hexagonal U₂N₃ by DFT-r2SCAN => E_form -1.6 eV atom⁻¹; vs lab value: U2N3 (Ia-3): formation enthalpy = -169.4 kcal/mol, or -1.469 eV/atom (298 K, dissociation pressure)
SrN2I2 (space group C2/m) by r²SCAN+rVV10 => E_form -1.2 eV atom⁻¹
CuRh₃Ca₂ (space group R3̄m, No. 166) by DFT-r2SCAN => E_form -0.4 eV atom⁻¹
AmRbI₆ (space group P1̄, No. 2) by r²SCAN+rVV10 => E_form -1.1 eV atom⁻¹